Calculated properties

formula	symmetry	case	functional	remark	longest Gd–X distance (X = first-shell neighbor) [Å]	(V − V0)/V0 [%]
orthorhombic GdCoPbSi2	Aem2	external pressure of 7.5 GPa	PBEsol	-	3.388	-6.413
monoclinic Gd3SbO3	C2/m	external pressure of 20 GPa	PBEsol	not the ground state	2.515	-15.94